First-principles data

Q: What does HSE06 on r2SCAN geometries give for an O atom (bonded to 2 Ga and 1 Zn at 1.80 to 1.98 Å) in a-InGaZnO4 obtained at a quenching rate of 3 K ps⁻¹ (melt-quench model no. 5, without defects) (remark: such values missed their lab check; a learned potential made the glass; the sign means little, as η is near 1)?
A: The C_Q (e²qQ/h) of ¹⁷O is 4.49 MHz.

Task: estimate the LAK on r2SCAN geometries result for SnO2 (P42/mnm) with W on 2.08% of the Sn sites (5.7×10²⁰ cm⁻³) (periodic array of neutral dopants, at the undoped r2SCAN lattice, no spin-orbit coupling) (remark: the same calculation in HSE06 missed its lab check).
Answer: theoretical change in the gap between the host-like VBM and CBM on doping 0.052 eV